DFT results

an isolated pair of neutral Sc and Hg atoms, lowest electronic state found, relative to the separate atoms
functional: scalar-relativistic r2SCAN
remark: not checked against measurements
E_int at R = 0.3 Å: 9496.4 eV
E_int at R = 0.35 Å: 6374.1 eV
E_int at R = 0.4 Å: 4383.9 eV
E_int at R = 0.45 Å: 3095.3 eV
E_int at R = 0.5 Å: 2249.4 eV
E_int at R = 0.6 Å: 1264.2 eV

single gas-phase pair of neutral Sr and Tc atoms, lowest electronic state found, relative to the separate atoms
functional: scalar-relativistic Hartree-Fock
remark: not checked against measurements
E_int at R = 0.7 Å: 810.2 eV
E_int at R = 0.8 Å: 506.1 eV
E_int at R = 0.9 Å: 317.5 eV
E_int at R = 1 Å: 200.1 eV
E_int at R = 1.1 Å: 128.2 eV
E_int at R = 1.2 Å: 83.37 eV

an isolated pair of neutral Be and Br atoms, lowest electronic state found, relative to the separate atoms
functional: scalar-relativistic LDA
remark: not checked against measurements
E_int at R = 0.8 Å: 75.23 eV
E_int at R = 0.9 Å: 49.23 eV
E_int at R = 1 Å: 31.54 eV
E_int at R = 1.1 Å: 19.22 eV
E_int at R = 1.2 Å: 10.73 eV
E_int at R = 1.3 Å: 5.021 eV

single gas-phase pair of neutral He and Fe atoms, lowest electronic state found, relative to the separate atoms
functional: scalar-relativistic PBE0
remark: not checked against measurements
E_int at R = 2 Å: 0.556 eV
E_int at R = 2.2 Å: 0.387 eV
E_int at R = 2.4 Å: 0.260 eV
E_int at R = 2.6 Å: 0.163 eV
E_int at R = 2.8 Å: 0.097 eV
E_int at R = 3 Å: 0.056 eV

single gas-phase pair of neutral N and Au atoms, lowest electronic state found, relative to the separate atoms
functional: scalar-relativistic LDA
remark: not checked against measurements
E_int at R = 1.1 Å: 28.34 eV
E_int at R = 1.2 Å: 14.89 eV
E_int at R = 1.3 Å: 6.706 eV
E_int at R = 1.4 Å: 1.840 eV
E_int at R = 1.5 Å: -0.934 eV
E_int at R = 1.6 Å: -2.405 eV

an isolated pair of neutral Al and Os atoms, lowest electronic state found, relative to the separate atoms
functional: scalar-relativistic LDA
remark: not checked against measurements; lacks spin-orbit coupling, which matters here
E_int at R = 1.5 Å: 8.932 eV
E_int at R = 1.6 Å: 4.273 eV
E_int at R = 1.8 Å: -1.215 eV
E_int at R = 2 Å: -3.293 eV
E_int at R = 2.2 Å: -3.752 eV

single gas-phase pair of neutral P and Cr atoms, lowest electronic state found, relative to the separate atoms
functional: scalar-relativistic r2SCAN
remark: not checked against measurements
E_int at R = 0.5 Å: 761.9 eV
E_int at R = 0.6 Å: 450.5 eV
E_int at R = 0.7 Å: 282.5 eV
E_int at R = 0.8 Å: 173.0 eV
E_int at R = 0.9 Å: 103.9 eV
E_int at R = 1 Å: 63.55 eV

single gas-phase pair of neutral He and Mg atoms, lowest electronic state found, relative to the separate atoms
functional: scalar-relativistic CCSD(T)
remark: not checked against measurements
E_int at R = 1.2 Å: 4.990 eV
E_int at R = 1.3 Å: 3.557 eV
E_int at R = 1.4 Å: 2.632 eV
E_int at R = 1.5 Å: 2.018 eV
E_int at R = 1.6 Å: 1.594 eV
E_int at R = 1.8 Å: 1.054 eV

single gas-phase pair of neutral Re and Hg atoms, lowest electronic state found, relative to the separate atoms
functional: scalar-relativistic MP2
remark: not checked against measurements; lacks spin-orbit coupling, which matters here
E_int at R = 2.4 Å: 1.067 eV
E_int at R = 2.6 Å: 0.355 eV
E_int at R = 2.8 Å: 0.031 eV

single gas-phase pair of neutral He and O atoms, lowest electronic state found, relative to the separate atoms
functional: scalar-relativistic CCSD(T)
remark: not checked against measurements
E_int at R = 0.05 Å: 3431.8 eV
E_int at R = 0.07 Å: 2215.1 eV
E_int at R = 0.1 Å: 1351.4 eV
E_int at R = 0.125 Å: 970.6 eV
E_int at R = 0.15 Å: 726.7 eV
E_int at R = 0.2 Å: 436.3 eV

an isolated pair of neutral Tc and Te atoms, lowest electronic state found, relative to the separate atoms
functional: scalar-relativistic ωB97M-V
remark: not checked against measurements
E_int at R = 0.8 Å: 629.4 eV
E_int at R = 0.9 Å: 397.4 eV
E_int at R = 1 Å: 258.9 eV
E_int at R = 1.1 Å: 170.8 eV
E_int at R = 1.2 Å: 113.0 eV
E_int at R = 1.3 Å: 74.94 eV

single gas-phase pair of neutral S and Co atoms, lowest electronic state found, relative to the separate atoms
functional: scalar-relativistic LDA
remark: not checked against measurements
E_int at R = 1.8 Å: -5.081 eV

single gas-phase pair of neutral Sr and Zr atoms, lowest electronic state found, relative to the separate atoms
functional: scalar-relativistic Hartree-Fock
remark: not checked against measurements
E_int at R = 1.3 Å: 65.96 eV
E_int at R = 1.4 Å: 45.64 eV
E_int at R = 1.5 Å: 31.92 eV
E_int at R = 1.6 Å: 22.51 eV
E_int at R = 1.8 Å: 11.46 eV
E_int at R = 2 Å: 6.028 eV

single gas-phase pair of neutral Ar and Re atoms, lowest electronic state found, relative to the separate atoms
functional: scalar-relativistic Hartree-Fock
remark: not checked against measurements
E_int at R = 0.3 Å: 7817.1 eV
E_int at R = 0.35 Å: 5231.5 eV
E_int at R = 0.4 Å: 3613.4 eV
E_int at R = 0.45 Å: 2541.8 eV
E_int at R = 0.5 Å: 1827.4 eV
E_int at R = 0.6 Å: 1014.4 eV

single gas-phase pair of neutral Na and Fe atoms, lowest electronic state found, relative to the separate atoms
functional: scalar-relativistic r2SCAN
remark: not checked against measurements
E_int at R = 0.45 Å: 786.2 eV
E_int at R = 0.5 Å: 569.6 eV
E_int at R = 0.6 Å: 322.9 eV
E_int at R = 0.7 Å: 198.8 eV
E_int at R = 0.8 Å: 127.5 eV
E_int at R = 0.9 Å: 81.55 eV

single gas-phase pair of neutral Fe and Re atoms, lowest electronic state found, relative to the separate atoms
functional: scalar-relativistic r2SCAN
remark: not checked against measurements; lacks spin-orbit coupling, which matters here
E_int at R = 1 Å: 128.2 eV
E_int at R = 1.1 Å: 74.36 eV
E_int at R = 1.2 Å: 42.15 eV
E_int at R = 1.3 Å: 23.05 eV
E_int at R = 1.4 Å: 11.92 eV
E_int at R = 1.5 Å: 5.595 eV

single gas-phase pair of neutral N and Se atoms, lowest electronic state found, relative to the separate atoms
functional: scalar-relativistic Hartree-Fock
remark: not checked against measurements
E_int at R = 1.5 Å: 0.439 eV

single gas-phase pair of neutral Ca and Sr atoms, lowest electronic state found, relative to the separate atoms
functional: scalar-relativistic LDA
remark: not checked against measurements
E_int at R = 3.25 Å: 0.329 eV
E_int at R = 3.5 Å: -0.025 eV
E_int at R = 3.75 Å: -0.207 eV
E_int at R = 4 Å: -0.283 eV

single gas-phase pair of neutral N and Bi atoms, lowest electronic state found, relative to the separate atoms
functional: scalar-relativistic PBE0
remark: not checked against measurements
E_int at R = 0.5 Å: 951.2 eV
E_int at R = 0.6 Å: 537.3 eV
E_int at R = 0.7 Å: 316.5 eV

an isolated pair of neutral Ni and Hg atoms, lowest electronic state found, relative to the separate atoms
functional: scalar-relativistic LDA
remark: not checked against measurements
E_int at R = 2.4 Å: -0.926 eV

single gas-phase pair of neutral Zn and Pt atoms, lowest electronic state found, relative to the separate atoms
functional: scalar-relativistic ωB97M-V
remark: not checked against measurements
E_int at R = 0.35 Å: 8142.8 eV
E_int at R = 0.4 Å: 5540.5 eV
E_int at R = 0.45 Å: 3902.5 eV
E_int at R = 0.5 Å: 2805.8 eV
E_int at R = 0.6 Å: 1472.9 eV
E_int at R = 0.7 Å: 806.1 eV

an isolated pair of neutral In and Hg atoms, lowest electronic state found, relative to the separate atoms
functional: scalar-relativistic MP2
remark: not checked against measurements
E_int at R = 1.5 Å: 39.88 eV
E_int at R = 1.6 Å: 25.93 eV
E_int at R = 1.8 Å: 10.85 eV
E_int at R = 2 Å: 4.371 eV
E_int at R = 2.2 Å: 1.569 eV
E_int at R = 2.4 Å: 0.365 eV

single gas-phase pair of neutral C and Ba atoms, lowest electronic state found, relative to the separate atoms
functional: scalar-relativistic LDA
remark: not checked against measurements
E_int at R = 1.6 Å: -0.281 eV
E_int at R = 1.8 Å: -2.422 eV
E_int at R = 2 Å: -3.102 eV

single gas-phase pair of neutral Ar and Te atoms, lowest electronic state found, relative to the separate atoms
functional: scalar-relativistic LDA
remark: not checked against measurements
E_int at R = 2 Å: 2.792 eV
E_int at R = 2.2 Å: 1.239 eV
E_int at R = 2.4 Å: 0.694 eV
E_int at R = 2.6 Å: 0.507 eV
E_int at R = 2.8 Å: 0.170 eV
E_int at R = 3 Å: 0.015 eV

an isolated pair of neutral Y and I atoms, lowest electronic state found, relative to the separate atoms
functional: scalar-relativistic r2SCAN
remark: not checked against measurements
E_int at R = 2.4 Å: -2.808 eV

an isolated pair of neutral Mg and Hf atoms, lowest electronic state found, relative to the separate atoms
functional: scalar-relativistic ωB97M-V
remark: not checked against measurements; lacks spin-orbit coupling, which matters here
E_int at R = 1.5 Å: 16.48 eV
E_int at R = 1.6 Å: 11.97 eV
E_int at R = 1.8 Å: 6.759 eV
E_int at R = 2 Å: 3.764 eV
E_int at R = 2.2 Å: 1.848 eV
E_int at R = 2.4 Å: 0.773 eV

an isolated pair of neutral Ar and Se atoms, lowest electronic state found, relative to the separate atoms
functional: scalar-relativistic Hartree-Fock
remark: not checked against measurements
E_int at R = 1.1 Å: 79.63 eV
E_int at R = 1.2 Å: 52.88 eV
E_int at R = 1.3 Å: 35.16 eV
E_int at R = 1.4 Å: 23.56 eV
E_int at R = 1.5 Å: 15.99 eV
E_int at R = 1.6 Å: 11.07 eV

single gas-phase pair of neutral V and Kr atoms, lowest electronic state found, relative to the separate atoms
functional: scalar-relativistic MP2
remark: not checked against measurements; less sure, as one determinant describes the pair poorly
E_int at R = 1.5 Å: 17.21 eV

single gas-phase pair of neutral Ti and Cs atoms, lowest electronic state found, relative to the separate atoms
functional: scalar-relativistic Hartree-Fock
remark: not checked against measurements
E_int at R = 1.3 Å: 63.25 eV
E_int at R = 1.4 Å: 45.42 eV
E_int at R = 1.5 Å: 33.19 eV
E_int at R = 1.6 Å: 24.16 eV
E_int at R = 1.8 Å: 13.02 eV
E_int at R = 2 Å: 7.320 eV

single gas-phase pair of neutral S and Zr atoms, lowest electronic state found, relative to the separate atoms
functional: scalar-relativistic PBE0
remark: not checked against measurements
E_int at R = 1.8 Å: -2.785 eV
E_int at R = 2 Å: -5.302 eV

single gas-phase pair of neutral Ga and Br atoms, lowest electronic state found, relative to the separate atoms
functional: scalar-relativistic PBE0
remark: not checked against measurements
E_int at R = 0.25 Å: 10981.4 eV
E_int at R = 0.3 Å: 7158.8 eV
E_int at R = 0.35 Å: 4745.1 eV
E_int at R = 0.4 Å: 3299.4 eV
E_int at R = 0.45 Å: 2369.2 eV
E_int at R = 0.5 Å: 1723.0 eV

an isolated pair of neutral Ni and Mo atoms, lowest electronic state found, relative to the separate atoms
functional: scalar-relativistic ωB97M-V
remark: not checked against measurements
E_int at R = 2 Å: -0.263 eV
E_int at R = 2.2 Å: -1.091 eV